a-HfO2 (6.7 OH/nm²), H2O adsorbed on a full inhibitor layer of chlorotrimethylsilane (bound by SiMe3Cl + H* → SiC3H9* + HCl; 2.5 per nm²), lateral cell area: 1.19 nm² by r2SCAN+rVV10 (remark: one patch of a glass that a learned potential made) → minimum O(molecule)–Hf(surface) distance 2.38 angstrom, minimum H(molecule)–O(surface) distance 1.83 angstrom, net Bader charge on the adsorbed molecule -0.01 e